SrPtIn [Pnma, no. 62] was studied in r2SCAN meta-GGA, where its phonon free energy at 50 K equals 17 meV per atom, its phonon free energy at 100 K equals 10 meV per atom, its phonon free energy at 200 K equals -20 meV per atom, its phonon free energy at 298 K equals -61 meV per atom, its phonon free energy at 600 K equals -232 meV per atom and its phonon free energy at 1000 K equals -520 meV per atom.
K3Na(SO4)2 [P-3m1] was studied in r2SCAN meta-GGA, where its phonon free energy at 50 K equals 77 meV per atom, its phonon free energy at 100 K equals 74 meV per atom, its phonon free energy at 200 K equals 60 meV per atom, its phonon free energy at 298 K equals 39 meV per atom, its phonon free energy at 600 K equals -60 meV per atom and its phonon free energy at 1000 K equals -243 meV per atom.
Within r²SCAN+rVV10, Sc2Te3 [Immm, no. 71] is found to have a phonon free energy at 50 K of 23 meV per atom, a phonon free energy at 100 K of 17 meV per atom, a phonon free energy at 200 K of -7 meV per atom, a phonon free energy at 298 K of -44 meV per atom, a phonon free energy at 600 K of -199 meV per atom and a phonon free energy at 1000 K of -464 meV per atom.
Within r²SCAN+rVV10, In2SiSeS2 [P-1] is found to have a phonon free energy at 50 K of 31 meV per atom, a phonon free energy at 100 K of 23 meV per atom, a phonon free energy at 200 K of -4 meV per atom, a phonon free energy at 298 K of -41 meV per atom, a phonon free energy at 600 K of -197 meV per atom and a phonon free energy at 1000 K of -463 meV per atom.
ScMo2O7F [P2/c, no. 13] was studied in r2SCAN meta-GGA, where its phonon free energy at 50 K equals 73 meV per atom, its phonon free energy at 100 K equals 72 meV per atom, its phonon free energy at 200 K equals 63 meV per atom, its phonon free energy at 298 K equals 47 meV per atom, its phonon free energy at 600 K equals -36 meV per atom and its phonon free energy at 1000 K equals -201 meV per atom.
MnIn2SnO6 [R3, no. 146] was studied in r²SCAN+U, where its phonon free energy at 50 K equals 62 meV per atom, its phonon free energy at 100 K equals 60 meV per atom, its phonon free energy at 200 K equals 51 meV per atom, its phonon free energy at 298 K equals 34 meV per atom, its phonon free energy at 600 K equals -56 meV per atom and its phonon free energy at 1000 K equals -230 meV per atom.
ZnBeTe2 [Pmn21, no. 31] was studied in r²SCAN+rVV10, where its phonon free energy at 50 K equals 36 meV per atom, its phonon free energy at 100 K equals 32 meV per atom, its phonon free energy at 200 K equals 12 meV per atom, its phonon free energy at 298 K equals -18 meV per atom, its phonon free energy at 600 K equals -152 meV per atom and its phonon free energy at 1000 K equals -387 meV per atom.
Cs3NiF7 [P4/mbm, no. 127] was studied in r²SCAN+U, where its phonon free energy at 50 K equals 42 meV per atom, its phonon free energy at 100 K equals 37 meV per atom, its phonon free energy at 200 K equals 16 meV per atom, its phonon free energy at 298 K equals -15 meV per atom, its phonon free energy at 600 K equals -148 meV per atom and its phonon free energy at 1000 K equals -382 meV per atom.